{"compound": "parallel bilayer of ZrS2 on H-MoTe2 in AbA BcA stacking", "system": "sites lettered from the bottom, anions in capitals, strained to a common lattice", "method": "r²SCAN+rVV10", "remark": "not checked against measurements; rough, as the gap is nearly or fully closed", "valence-band maximum (VBM) at K vs. vacuum above the slab [eV]": -5.430, "share of the VBM partial charge density in layer 1 from the bottom [%]": 100, "share of the VBM partial charge density in layer 2 from the bottom [%]": 0.00, "CB edge position (M point) vs. top vacuum level [eV]": -5.408, "contribution of layer 1 from the bottom to the conduction band minimum [%]": 2, "contribution of layer 2 from the bottom to the conduction band minimum [%]": 98}